Calculated properties

clean α-Al2O3(0001), surface Al atom (bonded to 3 O, and to C of the adsorbate; 0.4 Å above the adsorbate-free surface's top heavy atom) beside intact adsorbed ZnEt2, coverage 0.73 per nm² by HSE06 ΔSCF on r2SCAN+rVV10 geometries (remark: its lab check passed, but had no case like this; at best metastable, as a reacted form is lower) → XPS chemical shift of Al 2p3/2 from the substrate component -0.05 eV
Si(100)-(2×1), with one H on each dimer atom, Al atom (in C4H10AlO; bonded to O and C, and to Si of the surface) of the adsorbed product of the step Si-H* + AlMe2(OiPr) → Si-AlMe(OiPr)* + CH4, coverage 0.85 per nm² by r2SCAN ΔSCF on r2SCAN+rVV10 geometries (remark: not checked against measurements; the product may have lower forms) → Al 2p3/2 core-level shift relative to Al bonded to O and 2 C in gas-phase AlMe2(OiPr) -1.27 eV, initial-state part of the Al 2p3/2 shift (relative to Al bonded to O and 2 C in gaseous AlMe2(OiPr)) 0.82 eV, final-state (screening) part of the Al 2p3/2 shift (relative to Al bonded to O and 2 C in gaseous AlMe2(OiPr)) -2.09 eV
clean RuAl(110), surface Al atom (bonded to 6 Ru and 4 Al, and to Pt of the adsorbate; 0.2 Å below the adsorbate-free surface's top heavy atom; one of 2 alike) beside intact adsorbed Pt(MeCp)Me3, coverage 1.00 per nm² by PBEsol ΔSCF on r2SCAN+rVV10 geometries (remark: its lab check passed, but had no case like this; partly dissociated, with a bond stretched by over 18%; at best metastable, as a reacted form is lower) → XPS chemical shift of Al 2p3/2 from the substrate component 0.18 eV
clean AlN(10-10), surface Al atom (bonded to H and 3 N; 0.1 Å above the adsorbate-free surface's top heavy atom) beside reacted SiH4 (split into SiH3 (on N) and H (on Al)), coverage 1.08 per nm² by r2SCAN ΔSCF on r2SCAN+rVV10 geometries (remark: its lab check passed, but had no case like this; other products may be lower) → XPS chemical shift of Al 2p3/2 from the substrate component 0.50 eV, initial-state contribution to the Al 2p3/2 core-level shift relative to the substrate peak 0.30 eV, final-state relaxation term in BE(Al 2p3/2) − BE(substrate Al 2p3/2) 0.20 eV
clean NiAl(110), surface Al atom (bonded to 6 Ni and 4 Al, and to O of the adsorbate; 0.1 Å above the adsorbate-free surface's top heavy atom) beside intact adsorbed H2O2, coverage 1.08 per nm² by RPBE ΔSCF on r2SCAN+rVV10 geometries (remark: its lab check passed, but had no case like this; at best metastable, as a reacted form is lower) → XPS chemical shift of Al 2p3/2 from the substrate component 0.32 eV
gaseous aluminium trifluoride (AlF3), Al atom (bonded to 3 F), isolated molecule by HSE06 ΔSCF on r2SCAN+rVV10 geometries (remark: its lab check passed, but lacked some of these elements) → Al 2p3/2 CLS relative to Al coordinated to 3 Cl in an isolated AlCl3 molecule 0.97 eV
bare TiN(100), Al atom (bonded to 3 Cl, and to N of the surface) of intact adsorbed AlCl3, coverage 0.86 per nm² by PBEsol ΔSCF on r2SCAN+rVV10 geometries (remark: not checked against measurements) → XPS chemical shift of Al 2p3/2 vs. Al bonded to 3 Cl in AlCl3(g) (adsorbate-free surface work function added) -4.41 eV
dehydrated amorphous SiO2 with strained, exposed Si sites and 1.4 free OH/nm², Al atom (bonded to 2 C and Cl, and to O of the surface) of intact adsorbed AlMe2Cl, coverage 0.69 per nm² by HSE06 ΔSCF on r2SCAN+rVV10 geometries (remark: not checked against measurements; one small patch, and a learned potential made the glass; the surface is metastable, as it has a lower form; at best metastable, as a reacted form is lower) → ΔBE(Al 2p3/2) vs. Al bonded to 2 C and Cl in AlMe2Cl(g) -0.68 eV